According to HSE, near-interface O vacancy in SiO2/Si(001) (depth 0.2 Å in Si (interface 2), site coordinated by 2 Si) (remark: one site in one model; one charge is only metastable; this method missed its lab check) has an ε_vert(+2→+1) − EV(Si) of 0.00 eV, a structural relaxation energy after vertical charging, q = +2 to q = +1 of 0.15 eV and a mass-weighted structural difference between the equilibrium geometries in charge states +2 and +1 of 2.5 amu^½ Å.
At the rev-vdW-DF2 level, Al(acac) adsorbed on Al/Co-terminated CoAl(110) (acac: acetylacetonate) shows a shortest Al-Co distance (adsorbate Al, surface Co) of 2.34 angstrom, a shortest bond from adsorbate Al to surface Al of 2.80 angstrom, a length of the longest C-C bond within the adsorbed species of 1.49 angstrom, a r(Al–O) within the adsorbate of 1.84 angstrom and a r(C–O) within the adsorbate of 1.30 angstrom.
At the rev-vdW-DF2 level, the reaction Ru(C6H6)(chd)(g) + 12 NH3(g) → Ru(s) + 12 HCN(g) + 19 H2(g) (chd: 1,3-cyclohexadiene) (remark: this method missed its lab check, putting depositions too far uphill) shows an electronic reaction energy ΔEr of 24.77 eV, a reaction free energy at 200 °C with each gas at 1 bar of 8.67 eV, a reaction free energy at 300 °C with each gas at 1 bar of 6.23 eV and a reaction free energy at 400 °C with each gas at 1 bar of 3.75 eV.
At the r2SCAN molecular dynamics level, one impact of a neutral 15 eV He atom on bare (100) face of W (incident along the normal, on a line that passes 0.19 Å from W 1.5 Å below the top and 0.21 Å from W 4.7 Å below the top, slab at 0 K, depths below the host's highest atom, negative above it) (remark: one trajectory, not a mean) shows a projectile's kinetic energy 0.5 fs into the simulation of 14.89 eV, a projectile's kinetic energy 2.9 fs into the simulation of 14.64 eV, a projectile's kinetic energy 5.4 fs into the simulation of 14.03 eV, a projectile's kinetic energy 7.9 fs into the simulation of 12.76 eV, a projectile's kinetic energy 10.6 fs into the simulation of 10.93 eV and a projectile's kinetic energy 14.2 fs into the simulation of 0.93 eV.
According to B2GP-PLYP-D3(BJ)//ωB97X-D3(BJ), the gas-phase dissociation IrCl(CO) → IrCl + CO (remark: not checked against measurements) has a BDE(0 K) of 2.73 eV.
At the r²SCAN level, interstitial H in a stack of monoclinic ZrO2(010) sandwiched between TiN(001) electrodes (1.9 Å from the outermost atomic plane of the electrode at interface 1, 9.2×10¹³ cm⁻²) (remark: one site in one model; the defect moves or rebonds away from this site) shows a defect-induced gain in Bader electrons of the electrode of -0.33, a d(H–Ti), shortest bond of the H atom of 1.96 angstrom and a Q_Bader(H) of -0.68 e.
According to transition-state theory on r2SCAN+rVV10, diethyl sulfide adsorbed on clean TiN(100) (cell footprint 1.16 nm²) (remark: not checked against measurements) has a molecular desorption activation energy from the local Arrhenius slope at 250 °C of 0.97 eV, a log10 of the pre-exponential factor for molecular desorption in s⁻¹ at 250 °C of 16.8, a 150 °C rate constant for desorption as the intact molecule, as log10(k/s⁻¹) of 5.2, a 250 °C rate constant for desorption as the intact molecule, as log10(k/s⁻¹) of 7.4, a 350 °C rate constant for desorption as the intact molecule, as log10(k/s⁻¹) of 8.9 and a 450 °C rate constant for desorption as the intact molecule, as log10(k/s⁻¹) of 10.0.
According to ωB97M-V//r2SCAN+rVV10, TaCl5 adsorbed on Si(100)-(2×1), with one OH and one H on each dimer, and every OH on the same side of the row (coverage 0.85 per nm², intact) (remark: not checked against measurements) has a binding energy to the surface (negative if bound) of -1.63 eV.
At the B2GP-PLYP-D3(BJ)//ωB97X-D3(BJ) level, the electron-impact fragmentation of NO2 gas into the cation NO⁺ and the atomic anion O⁻ (remark: not checked against measurements) shows a 0 K thermochemical threshold energy of 11.07 eV.
According to transition-state theory on rev-vdW-DF2//r2SCAN+rVV10, dimethylbis(methylcyclopentadienyl)hafnium adsorbed on a full inhibitor layer of bis(dimethylamino)dimethylsilane (bound by SiMe2(NMe2)2 + H* → SiC4H12N* + C2H7N; 1.7 per nm²), less one molecule per cell, on amorphous HfO2 with 6.7×10¹⁴ OH/cm² (cell footprint 1.19 nm²) (remark: not checked against measurements; one patch of a glass that a learned potential made; with estimated vibrations) has a molecular desorption activation energy from the local Arrhenius slope at 250 °C of 1.04 eV, a 150 °C rate constant for desorption as the intact molecule, as log10(k/s⁻¹) of 5.9, a 250 °C rate constant for desorption as the intact molecule, as log10(k/s⁻¹) of 8.3 and a 350 °C rate constant for desorption as the intact molecule, as log10(k/s⁻¹) of 9.9.
According to PBEsol + Boltzmann transport with a constant mean free path, tungsten diphosphide (WP2) (space group C2/m) (structure optimized with r2SCAN, axes chosen so that a > c > b) (remark: not checked against measurements) has a transverse orbital magnetoresistance Δρ/ρ at Bλ = 100 T nm (averaged over three axes) of 1.2 %, a transverse orbital magnetoresistance Δρ/ρ at Bλ = 1000 T nm (averaged over three axes) of 53 %, a longitudinal orbital MR (three-axis average, field × mean free path = 100 T nm) of 0.55 % and a longitudinal orbital MR (three-axis average, field × mean free path = 1000 T nm) of 15 %.
At the RPBE on rescaled rev-vdW-DF2 geometries level, substitutional Nb on one Si site 4.4 Å below the Si-terminated (112) surface of tetragonal MoSi2 (remark: the same calculation in rev-vdW-DF2 missed its lab check on pure metals) shows a ΔE_sub (Nb from Nb(s), Si to Si(s)) of 1.54 eV.
At the DFT-LDA level, perovskite-type SrTiO3 in which barium replaces 7 of the strontium atoms in 8 formula units (single quasirandom supercell, lattice fixed at its zero-stress parameters, R3m phase, a ≤ b ≤ c in pseudocubic notation, single-domain state at 0 K) (remark: the same calculation in r2SCAN+rVV10 missed its lab check; the cell is polar, so this may be a frozen ferroelectric's response; omits the quantum motion that keeps real SrTiO3 non-polar) shows a lowest principal static dielectric constant of 66.4, an intermediate principal value of the static permittivity tensor of 134 and a static dielectric constant κ along the highest-permittivity principal axis of 134.
At the r2SCAN+rVV10 level, polar orthorhombic Hf0.5Zr0.5O2 (space group Pca2_1) with 3.12% of the cations replaced by Ga and 3.12% by Ta (unstressed, one Hf15Zr15GaTaO64 SQS, uniform polarization inversion, polar → tetragonal → reversed polar) shows a mean anion shift relative to the cation sublattice of 0.551 angstrom and a Z* of an anion averaged over its travel of -1.96 e.
According to HSE06 on r2SCAN geometries, an O atom (bonded to 2 In and 1 Ga at 1.84 to 2.07 Å) in amorphous oxide with a metal composition of In:Ga:Zn = 4:1:1 (defect-free quenched configuration #2) (remark: such values missed their lab check; a learned potential made the glass) has a C_Q(¹⁷O) of 5.49 MHz.
According to PBE0-D3(BJ)//ωB97X-D3(BJ), the gas-phase ion-pair formation e⁻ + Ru(C4H6)(CO)3 → Ru(CO)3⁻ + 1,3-C4H6⁺ + e⁻ (ligand: butadiene) (remark: not checked against measurements) has a 0 K thermochemical threshold energy of 9.62 eV.
At the transition-state theory on rev-vdW-DF2//r2SCAN+rVV10 level, the reaction O-H* + AlMe2(OiPr) → O-AlMe(OiPr)* + CH4 (AlMe2(OiPr) = isopropoxodimethylaluminium) at a full inhibitor layer of (dimethylamino)trimethylsilane (bound by SiMe3(NMe2) + H* → SiC3H9* + C2H7N; 2.7 per nm²) on amorphous Al2O3 with 7.2×10¹⁴ OH/cm² (10 Pa gas pressure, 1.11 nm² cell) (remark: not checked against measurements; one patch of a glass that a learned potential made; the slab has a lower form; with estimated vibrations) shows a log10 of the net turnover frequency in s⁻¹ at 150 °C, neglecting competing reactions of -8.7, a log10 of the net turnover frequency in s⁻¹ at 250 °C, neglecting competing reactions of -8.2 and a log10 of the net turnover frequency in s⁻¹ at 350 °C, neglecting competing reactions of -7.8.
At the r2SCAN+rVV10 level, the etch step (*N)2(*NH)Si(OH) + HF(g) → (*N)(*NH)SiF(OH) + *NH (HF breaking the Si-N back bond (to *N), with a neighbouring group of the surface as the proton's relay) on β-phase Si3N4 (0001) surface functionalized with OH at 6.0 groups/nm² and NH at 6.0 groups/nm² (computational cell spanning 1.50 nm² in the surface plane) (remark: the surface is metastable, as it has a lower form) shows a ΔE_ZPE, adsorbed reactant to TS of 0.01 eV, a zero-point energy difference, transition state minus isolated reactants of 0.09 eV, a ZPE(adsorbed reactant state) − ZPE(separated reactants) of 0.08 eV and a zero-point vibrational energy (ZPVE) contribution to the reaction energy from isolated reactants to product of 0.11 eV.
At the B2GP-PLYP-D3(BJ)//ωB97X-D3(BJ) level, the gas-phase DI channel e⁻ + MoO2Cl2(OH2) → 2e⁻ + MoO2Cl(OH2)⁺ + Cl (remark: not checked against measurements) shows a 0 K thermochemical threshold energy of 11.26 eV.
At the RPBE on r2SCAN geometries level, the point defect Al_C in ditungsten carbide (W2C) (space group P-31m) (lowest-energy inequivalent site) (remark: not checked against measurements) shows an Al impurity formation energy, referenced to bulk Al and diamond of 4.47 eV.
According to DFT-LDA, monoclinic (P21/c) ZrO2 with Er on 12.5% of the cation sites and compensating vacancies on 3.12% of the O sites (stress-free, one quasi-random Zr28Er4O62 cell) has a direction-averaged clamped-strain static permittivity of 18.9, a minimum principal static dielectric constant (clamped, constant strain) of 16.3, an intermediate principal value of the clamped static dielectric tensor of 19.3 and a largest principal static relative permittivity ε^S of 21.1.
According to r2SCAN with spin–orbit coupling, Cu3Au-type TiIr3 (r²SCAN geometry) has a ⟨vF⟩ of 5.31 ×10⁵ m/s.
At the LAK on r2SCAN geometries level, a Zn atom (neighbours O at 1.93, 1.96 and 2.06 Å; nearest metal Ga at 2.71 Å; 1.96 Å from the defect) at an O vacancy holding one H (charge 0; as H on metal; the missing O was bonded to 1 Ga and 3 Zn; nearest metals Ga at 1.6 Å, Zn at 2.0 Å, Zn at 2.1 Å, Zn at 2.8 Å and Ga at 3.2 Å) in amorphous Ga-Zn oxide (Ga:Zn = 1:5) (remark: not checked against measurements; a learned potential made the glass; the isotropic part lacks core polarization; this form is never the stable one in HSE06) shows a ⁶⁷Zn isotropic hyperfine parameter A_iso of 298 MHz, a ⁶⁷Zn hyperfine tensor eigenvalue closest to zero of 286 MHz, a ⁶⁷Zn hyperfine principal value (intermediate in magnitude) of 289 MHz and a largest-magnitude principal value of the ⁶⁷Zn hyperfine tensor of 318 MHz.
At the r2SCAN+rVV10 level, dicobalt hexacarbonyl tert-butylacetylene adsorbed on bare amorphous InGaZnO4 (coverage 0.86 × 10¹⁴ cm⁻², molecular state) (remark: one small patch, and a learned potential made the glass) shows a surface deformation energy of 0.07 eV, a ΔE_def of the adsorbate of 0.10 eV, an interaction energy between the deformed adsorbate and the deformed surface of -1.64 eV and a ΔEc,nl on adsorption (nonlocal dispersion term) of -0.75 eV.
According to r2SCAN-D4//ωB97X-D3(BJ), gaseous GeCp(OH) (name: (cyclopentadienyl)(hydroxo)germanium) (remark: not checked against measurements) has a VIE of 8.60 eV, an adiabatic ionization energy (rearranged cation) of 8.12 eV, an EA_ad (rearranged anion structure) of 0.44 eV and an anion VDE (rearranged anion structure) of 0.95 eV.
According to r2SCAN-D4//ωB97X-D3(BJ), gaseous NtBu (name: tert-butylnitrene) (remark: not checked against measurements) has a VIE of 9.96 eV, an adiabatic ionization energy (rearranged cation) of 5.90 eV, an E(neutral) − E(anion) with both at the neutral equilibrium geometry of 0.10 eV and an E(neutral) − E(anion) at the anion's equilibrium geometry of 0.34 eV.
According to TASK, Al6Re (space group Cmcm) (remark: not checked against measurements) has a spin-summed Fermi surface area of 10.5 Å⁻², a ⟨vF⟩ of 6.63 ×10⁵ m/s and an electronic density of states at the Fermi energy, N(EF) of 0.177 states/(eV atom).
At the PBEsol ΔSCF on r2SCAN+rVV10 geometries level, an Al atom (bonded to 3 H and N, and to 2 Ni and Si of the surface) of intact adsorbed AlH3(NMe3) on clean (010)-oriented NiSi surface (Pnma convention, b shorter than a and c) (at a coverage of 0.89/nm²) (remark: not checked against measurements; the thin slab distorts; the surface is metastable, as it has a lower form; at best metastable, as a reacted form is lower) shows a core-level Al 2p3/2 binding-energy shift (relative to Al bonded to 3 H and N in gaseous AlH3(NMe3), after adding the adsorbate-free surface's work function) of 0.04 eV.
At the r2SCAN+rVV10 level, the reaction H2S(g) → SH* + H* (dissociative adsorption) at the two atoms of one dimer (bare As and bare As) on clean GaAs(001)-β2(2×4) (top-layer dimer, 2.55 nm² cell) (remark: not checked against measurements; the adsorbed state is at another site) shows an energy of adsorption before reaction, with negative values for bound states of -0.78 eV.
At the DD-PBE0 on HSE06 geometries level, the point defect Cu_Ti in anatase (titanium dioxide) (charge -2, spin 1/2, about C2v symmetry, nucleus: Cu with 6 O at 1.95 to 2.32 Å, part of the defect and with the most spin) (remark: not checked against measurements) shows an e²Qq/h for ⁶³Cu of 116 MHz.
According to PBEsol on rescaled r2SCAN geometries, titanium monosilicide (TiSi) (space group Pnma) has a bulk DOS at the Fermi level of 0.261 states/(eV atom).
At the transition-state theory with Eckart tunneling on CCSD(T)//ωB97X-D3(BJ) level, the gas-phase reaction SiHCl3 + HN(CH3)2 → SiCl3N(CH3)2 + H2 (remark: the same calculation in ωB97M-V missed its lab check on rates) shows a log10 rate constant (cm3 molecule-1 s-1, 100 °C, high-P limit) of -32.2, a log10 rate constant (cm3 molecule-1 s-1, 200 °C, high-P limit) of -28.7, a log10 rate constant (cm3 molecule-1 s-1, 300 °C, high-P limit) of -26.3 and a log10 rate constant (cm3 molecule-1 s-1, 400 °C, high-P limit) of -24.6.